Formula & Symmetry & Method & Result \\
\hline
Tl$_{3}$SbS$_{3}$ & R3m & HSE & electronic part of the relative permittivity (ε$_{el}$) 8.73; optical refractive index 2.95; refractive index anisotropy (Δn) 0.221; sub-bandgap reflectance 0.244; α$_{e}$ 33.3 Å³ per formula unit \\
Ag$_{2}$CdSiTe$_{2}$Se$_{2}$ & C2 & HSE & electronic part of the relative permittivity (ε$_{el}$) 7.48; optical refractive index 2.74; refractive index anisotropy (Δn) 0.095; sub-bandgap reflectance 0.216; α$_{e}$ 36.4 Å³ per formula unit \\
Ti$_{2}$Pt$_{2}$AlSb & I-42d & HSE & electronic part of the relative permittivity (ε$_{el}$) 16.8; optical refractive index 4.10; refractive index anisotropy (Δn) 0.010; sub-bandgap reflectance 0.369; α$_{e}$ 22.7 Å³ per formula unit \\
SnI$_{2}$O$_{6}$F$_{2}$ & P2$_{1}$ & r2SCAN and r2SCAN+rVV10 & electronic part of the relative permittivity (ε$_{el}$) 3.51; ionic dielectric constant 6.70; optical refractive index 1.87; refractive index anisotropy (Δn) 0.272; sub-bandgap reflectance 0.092; α$_{e}$ 17.3 Å³ per formula unit \\